formula  space group  case  theory  E_vac − E_VBM [eV]
HfZrO4 (HZO)  No. 11  (010) surface, 3.6 Å thick  LDA  6.30